DFT results

formula & space group & theory & result & measured \\
\hline
CrMnK$_{2}$Cl$_{6}$ & I4/m, No. 87 & r2SCAN+U+rVV10 shifted to the HSE06 gap & long-wavelength refractive index 1.73; optical dielectric constant 3.01; 589 nm refractive index 1.76; Δn (long-wavelength limit) 0.022; birefringence Δn at 589 nm 0.026; Abbe's number 36 & - \\
Lu2SiO5 & P21/c & r2SCAN shifted to the HSE06 gap & long-wavelength refractive index 1.84; optical dielectric constant 3.40; 589 nm refractive index 1.86; Δn (long-wavelength limit) 0.021; birefringence Δn at 589 nm 0.022; Abbe's number 61 & Lu2SiO5 (C2/c): refractive index = 1.82 \\
Rb$_2$KMg$_2$H$_7$ & I4/mmm & r2SCAN shifted to the HSE06 gap & long-wavelength refractive index 1.75; optical dielectric constant 3.05; 589 nm refractive index 1.79; Δn (long-wavelength limit) 0.005; birefringence Δn at 589 nm 0.005; Abbe's number 23 & - \\
Hg$_{2}$O$_{2}$HBr & Cmmm, No. 65 & r2SCAN shifted to the HSE06 gap & long-wavelength refractive index 2.06; optical dielectric constant 4.23; 589 nm refractive index 2.15; Δn (long-wavelength limit) 0.242; birefringence Δn at 589 nm 0.240; direct absorption edge (α = 1 μm⁻¹) 2.60 eV & - \\
Ga$_{2}$Ca$_{2}$GeO$_{7}$ & P2$_{1}$, No. 4 & r2SCAN shifted to the HSE06 gap & long-wavelength refractive index 1.74; optical dielectric constant 3.04; 589 nm refractive index 1.77; Δn (long-wavelength limit) 0.041; birefringence Δn at 589 nm 0.042; Abbe's number 45 & - \\
HfBiCa$_{2}$O$_{6}$ & R3, No. 146 & r2SCAN shifted to the HSE06 gap & long-wavelength refractive index 2.72; optical dielectric constant 7.39; 589 nm refractive index 1.99; Δn (long-wavelength limit) 0.021; birefringence Δn at 589 nm 0.129; direct absorption edge (α = 1 μm⁻¹) 1.21 eV & - \\
Rb2NpSnTe4 & P2/m & r2SCAN+rVV10 shifted to the HSE06 gap & long-wavelength refractive index 3.25; optical dielectric constant 10.6; 589 nm refractive index 3.31; Δn (long-wavelength limit) 1.133; birefringence Δn at 589 nm 0.793; direct absorption edge (α = 1 μm⁻¹) 0.56 eV & - \\
NiTl$_{2}$GeO$_{6}$ & C2/m, No. 12 & r2SCAN+U shifted to the HSE06 gap & long-wavelength refractive index 2.34; optical dielectric constant 5.48; 589 nm refractive index 2.58; Δn (long-wavelength limit) 0.171; birefringence Δn at 589 nm 0.141; direct absorption edge (α = 1 μm⁻¹) 2.09 eV & - \\
Mg2InUS6 & R3 & r2SCAN shifted to the HSE06 gap & long-wavelength refractive index 2.50; optical dielectric constant 6.23; 589 nm refractive index 2.67; Δn (long-wavelength limit) 0.014; birefringence Δn at 589 nm 0.024; direct absorption edge (α = 1 μm⁻¹) 3.03 eV & - \\
Na$_2$PuGeSe$_4$ & P2/m & r2SCAN+rVV10 shifted to the HSE06 gap & long-wavelength refractive index 3.26; optical dielectric constant 10.6; 589 nm refractive index 2.87; Δn (long-wavelength limit) 0.987; birefringence Δn at 589 nm 0.344; direct absorption edge (α = 1 μm⁻¹) 0.74 eV & - \\
Ce$_{3}$N$_{4}$ & R$\bar{3}$m, No. 166 & r2SCAN shifted to the HSE06 gap & long-wavelength refractive index 3.16; optical dielectric constant 10.0; 589 nm refractive index 3.77; Δn (long-wavelength limit) 0.173; birefringence Δn at 589 nm 0.144; direct absorption edge (α = 1 μm⁻¹) 2.29 eV & - \\
Rb$_{2}$BrCl & R$\bar{3}$m, No. 166 & r2SCAN+rVV10 shifted to the HSE06 gap & long-wavelength refractive index 1.58; optical dielectric constant 2.48; 589 nm refractive index 1.60; Δn (long-wavelength limit) 0.001; birefringence Δn at 589 nm 0.001; Abbe's number 43 & - \\
BeGeBr$_{4}$ & Cmcm, No. 63 & r2SCAN+rVV10 shifted to the HSE06 gap & long-wavelength refractive index 2.08; optical dielectric constant 4.31; 589 nm refractive index 2.17; Δn (long-wavelength limit) 0.176; birefringence Δn at 589 nm 0.238; Abbe's number 15 & - \\
AlAuTe$_{2}$ & P1, No. 1 & r2SCAN+rVV10 shifted to the HSE06 gap & long-wavelength refractive index 2.93; optical dielectric constant 8.58; 589 nm refractive index 3.48; Δn (long-wavelength limit) 0.433; birefringence Δn at 589 nm 0.781; direct absorption edge (α = 1 μm⁻¹) 1.94 eV & - \\
HgBaF$_{4}$ & C2/c, No. 15 & r2SCAN shifted to the HSE06 gap & long-wavelength refractive index 1.59; optical dielectric constant 2.53; 589 nm refractive index 1.61; Δn (long-wavelength limit) 0.042; birefringence Δn at 589 nm 0.045; Abbe's number 52 & - \\
Ta$_{2}$Zr$_{2}$Pb$_{4}$O$_{13}$ & P1, No. 1 & r2SCAN shifted to the HSE06 gap & long-wavelength refractive index 2.27; optical dielectric constant 5.13; 589 nm refractive index 2.35; Δn (long-wavelength limit) 0.027; birefringence Δn at 589 nm 0.036; Abbe's number 20 & - \\